Relaxed structures from a DFT study of the reaction SiH3N(CH3)2* → SiH2N(CH3)2* + H* on Si-terminated Mo3Si(110) precovered with 3.7 PF3 per nm²

They can include metastable forms and reference structures, such as a clean host or a free molecule. Learned potentials proposed many of the starting structures, and made any amorphous part.

A slab (F15Mo48P5Si24), relaxed in rev-vdW-DF2 with the first 32 atoms held:
92
Lattice="11.9807 0 0 -3.9936 11.2955 0 0 0 22.5" pbc="T T F"
Si 5.99 0 6
Si 9.984 1.412 6
Si 1.997 2.824 6
Si 5.99 4.236 6
Si -1.997 5.648 6
Si 1.997 7.06 6
Si 5.99 8.472 6
Si -1.997 9.884 6
Mo 0.499 0.706 6.865
Mo 3.494 0.706 6.865
Mo -0.499 3.53 6.865
Mo 8.486 3.53 6.865
Mo 4.493 6.354 6.865
Mo 7.488 6.354 6.865
Mo 0.499 9.178 6.865
Mo 3.494 9.178 6.865
Mo 7.987 0.706 7.729
Mo 5.99 2.118 7.729
Mo 3.994 3.53 7.729
Mo 1.997 4.942 7.729
Mo 0 6.354 7.729
Mo -1.997 7.766 7.729
Mo 7.987 9.178 7.729
Mo 5.99 10.589 7.729
Mo 1.498 2.118 8.594
Mo 10.483 2.118 8.594
Mo 6.489 4.942 8.594
Mo 9.485 4.942 8.594
Mo 2.496 7.766 8.594
Mo 5.491 7.766 8.594
Mo -1.498 10.589 8.594
Mo 1.498 10.589 8.594
Si 0.013 0.001 9.448
Si 3.988 1.406 9.422
Si 8.003 2.826 9.422
Si -0.01 4.24 9.444
Si 3.99 5.66 9.424
Si -0.006 8.481 9.449
Si 4.002 9.877 9.442
Si 7.985 7.058 9.46
Mo 9.472 0.599 10.308
Mo 6.585 0.773 10.3
Mo 5.422 3.434 10.297
Mo 2.524 3.639 10.309
Mo 1.397 6.305 10.31
Mo -1.462 6.433 10.325
Mo -2.545 9.106 10.323
Mo 6.551 9.242 10.315
Mo 2.019 0.736 11.148
Mo 7.972 4.915 11.141
Mo 2.002 9.187 11.139
Mo 0.021 10.624 11.143
Mo 0.006 2.124 11.152
Mo 9.98 3.516 11.161
Mo 5.977 6.329 11.153
Mo 3.983 7.755 11.152
Mo 4.458 2.067 12.118
Mo 7.549 2.208 12.061
Mo 3.561 5.033 12.063
Mo 7.61 10.742 12.248
Mo 0.416 4.818 12.263
Mo 8.357 7.57 12.261
Mo -0.384 7.946 12.253
Mo 4.4 10.462 12.257
Si 6.034 0.095 12.649
Si 6.042 8.567 12.637
Si -2.054 9.804 12.634
Si 9.902 1.328 12.662
Si 2.069 2.89 12.668
Si 5.932 4.153 12.665
Si -1.919 5.726 12.655
Si 1.952 6.96 12.656
P 0.399 4.581 14.635
P 7.932 6.931 14.558
P -0.039 8.545 14.562
P 4.141 10.249 14.619
P 7.999 11.114 14.592
F 7.524 5.414 14.8
F 0.668 9.945 14.808
F 1.322 0.621 14.979
F 3.258 9.026 15.088
F -0.087 3.189 15.201
F 6.721 7.542 15.38
F 7.464 0.079 15.505
F 11.008 0.673 15.49
F 1.712 4.729 15.499
F 0.886 7.706 15.535
F -0.544 5.461 15.555
F -1.207 8.791 15.592
F 8.192 9.92 15.605
F 5.349 9.957 15.594
F 8.996 6.996 15.713
